[r2SCAN] diffusion of Al along the (11-21)[1-100] symmetric tilt GB in hcp Ru (remark: this method missed its lab check): segregation energy from the Ru lattice interior, most stable bulk site as reference (negative = stable segregation) = -0.57 eV
[r2SCAN] N diffusion along the coincidence interface of Ru(0001) with N-terminated wurtzite AlN(000-1), matched at 4:3 surface cells, rotated by 30°, AlN strained by 0.5% and 0.5% (remark: this method missed its lab check; an idealized interface): segregation energy from the Ru lattice interior, most stable bulk site as reference (negative = stable segregation) = -0.63 eV
[PBEsol] S diffusion along the coincidence interface of Ru(0001) with Si-terminated 3C-SiC(111), periodic interface cell with 4:3 surface cells, 30° between the lattices, SiC strain 1.4% × 1.4% (remark: the same calculation in r2SCAN missed its lab check; an idealized interface): segregation energy from the Ru lattice interior, most stable bulk site as reference (negative = stable segregation) = -1.16 eV
[RPBE] Co diffusion along the coincidence interface of Ru(0001) with Ti-terminated TiN(111), matched at 16:13 surface cells, rotated by 13.9°, TiN strained by 0.3% and 0.3% (remark: the same calculation in r2SCAN missed its lab check; an idealized interface): segregation energy from the Ru lattice interior, most stable bulk site as reference (negative = stable segregation) = -0.38 eV